Computed values

With ωB97M-V/SMD//B3LYP-D4, we obtain for the first transition state in the aqueous cleavage of the In-O bond of In(OH)2(H2O)-OGa(OH)2(H2O) (a cluster model of an oxide of In, Ga, Zn or Sn, such as IGZO or ITO) by oxalic acid (3 further explicit waters, etchant at 1 mol/L, a path on which the metal first binds the new group; at this point: In-O forms and H transfer) a In-O Wiberg bond order (bond to the leaving group) of 0.45, an intrinsic atomic orbital charge on the central In of 1.70 e, an intrinsic atomic orbital charge on the leaving O of -0.86 e and a In-O Wiberg bond order (forming bond) of 0.09.
Calculations on the second transition state in the aqueous cleavage of the In-O bond of In(OH)2(H2O)-OIn(OH)2(H2O) (a cluster model of In2O3) by HO2⁻ (keeping its O-O bond) (3 further explicit waters, etchant at 1 mol/L, a path on which the metal first binds the new group; at this point: H transfer) with ωB97M-V/SMD//B3LYP-D4 yield a In-O Wiberg bond order (bond to the leaving group) of 0.37, an intrinsic atomic orbital charge on the central In of 1.54 e and an intrinsic atomic orbital charge on the leaving O of -0.91 e.